An ordered alloy with Bi substituting for 1 of 16 Si atoms in silicon (Fd3̄m) (electrically neutral F4̄3m cell of Si₁₅Bi, shear loading along [112̄] on (111), fully relaxed apart from the imposed shear) was studied in r2SCAN, where its interatomic distance of the most elongated Si-Bi neighbor pair at 17.5% applied shear strain equals 2.645 Å, its interatomic distance of the most elongated Si-Bi neighbor pair at 21% applied shear strain equals 2.651 Å, its interatomic distance of the most elongated Si-Bi neighbor pair at 24.5% applied shear strain equals 2.659 Å, its interatomic distance of the most elongated Si-Bi neighbor pair at 28% applied shear strain equals 2.672 Å, its interatomic distance of the most elongated Si-Bi neighbor pair at 31.5% applied shear strain equals 2.687 Å and its interatomic distance of the most elongated Si-Bi neighbor pair at 35% applied shear strain equals 2.708 Å.